V4AuAlB2 (P-6m2) by r²SCAN => ρ_calc 7.377 g cm⁻³, average nearest-neighbour interatomic distance 2.239 angstrom, lattice parameter a 2.962 angstrom, c lattice constant 13.31 angstrom, mean distance between the boron site and the 6 closest atoms 2.067 angstrom
Mg2SiS4 (P-3m1) by HSE => ρ_calc 2.444 g cm⁻³, average nearest-neighbour interatomic distance 2.259 angstrom, lattice parameter a 7.360 angstrom, c lattice constant 5.937 angstrom, avg. 1NN shell distance (S site) 2.134 angstrom
In3BAs2Sb2 (P3m1, #156) by r²SCAN => ρ_calc 5.528 g cm⁻³, average nearest-neighbour interatomic distance 2.526 angstrom, lattice parameter a 4.263 angstrom, c lattice constant 14.29 angstrom, mean distance between the boron site and the 4 closest atoms 2.424 angstrom
niobium disulfide (I4_1/a, #88) by r²SCAN => ρ_calc 4.215 g cm⁻³, average nearest-neighbour interatomic distance 2.370 angstrom, lattice parameter a 16.84 angstrom, c lattice constant 6.978 angstrom, mean distance between the sulfur site and the 3 closest atoms 2.485 angstrom [observed: NbS2 (phase not stated): density = 4.4 g/cm³]
Zr6O3N (R32, #155), R32 ordering, 50% unlike pairs by r²SCAN => ρ_calc 7.020 g cm⁻³, average nearest-neighbour interatomic distance 2.259 angstrom, lattice parameter a 5.631 angstrom, c lattice constant 31.50 angstrom
ZnSnGePAs (P1) by r²SCAN => ρ_calc 5.484 g cm⁻³, average nearest-neighbour interatomic distance 2.453 angstrom, lattice parameter a 3.950 angstrom, b lattice parameter 4.811 angstrom, c lattice constant 6.256 angstrom, mean distance between the zinc site and the 4 closest atoms 2.531 angstrom
Fe-Co-Ga compound FeCo4Ga3 (Pmmm, #47) by r²SCAN (remark: doubtful) => ρ_calc 8.904 g cm⁻³, average nearest-neighbour interatomic distance 2.460 angstrom, lattice parameter a 2.899 angstrom, b lattice parameter 4.018 angstrom, c lattice constant 8.017 angstrom, mean distance between the iron site and the 8 closest atoms 2.472 angstrom
Mg-Hf-Ni-Al compound MgHf2Ni4Al (P-31m, #162) by r²SCAN => ρ_calc 9.182 g cm⁻³, average nearest-neighbour interatomic distance 2.507 angstrom, lattice parameter a 7.134 angstrom, c lattice constant 7.915 angstrom
Cu2HgGeS4 (C2, #5) by r²SCAN => ρ_calc 5.491 g cm⁻³, average nearest-neighbour interatomic distance 2.310 angstrom [observed: Cu2HgGeS4 (tetragonal, low-temperature modification, I-42m): density = 5.5339 g/cm³ (X-ray density)]
C2H4Te2 (Pna2_1, #33) by rVV10 => ρ_calc 3.494 g cm⁻³, average nearest-neighbour interatomic distance 1.421 angstrom, lattice parameter a 18.22 angstrom, b lattice parameter 4.465 angstrom, c lattice constant 6.620 angstrom, avg. 1NN shell distance (Te site) 1.872 angstrom
titanium vanadium oxide (TiVO3) (R3c, #161) by r²SCAN (remark: not the ground state) => ρ_calc 4.692 g cm⁻³, average nearest-neighbour interatomic distance 1.944 angstrom, lattice parameter a 5.045 angstrom, c lattice constant 14.14 angstrom, mean distance between the vanadium site and the 6 closest atoms 2.070 angstrom
Ga4NAs2P (R3m, #160) by r²SCAN => ρ_calc 5.119 g cm⁻³, average nearest-neighbour interatomic distance 2.244 angstrom, lattice parameter a 3.787 angstrom, c lattice constant 37.11 angstrom, mean distance between the phosphorus site and the 4 closest atoms 2.341 angstrom
Mn-Co-Pt-Ni compound Mn2Co2PtNi3 (C2/m, #12) by GGA-PBEsol (remark: not the ground state) => ρ_calc 10.87 g cm⁻³, average nearest-neighbour interatomic distance 2.519 angstrom, lattice parameter a 8.768 angstrom, b lattice parameter 5.041 angstrom, c lattice constant 5.038 angstrom, angle β between the conventional lattice vectors a and c 124.7 degrees
GeSnO3 (R3m, #160) by HSE => ρ_calc 5.831 g cm⁻³, average nearest-neighbour interatomic distance 1.977 angstrom
Zr2VW3 (P4/mmm) by r²SCAN => ρ_calc 12.55 g cm⁻³, average nearest-neighbour interatomic distance 2.777 angstrom, lattice parameter a 3.216 angstrom, c lattice constant 10.04 angstrom, mean distance between the zirconium site and the 14 closest atoms 3.056 angstrom
Pt-Au-Sn compound Pt9AuSn2 (P4/mmm, #123) by GGA-PBEsol => ρ_calc 19.09 g cm⁻³, average nearest-neighbour interatomic distance 2.794 angstrom, lattice parameter a 3.980 angstrom, c lattice constant 12.03 angstrom, mean distance between the platinum site and the 12 closest atoms 2.821 angstrom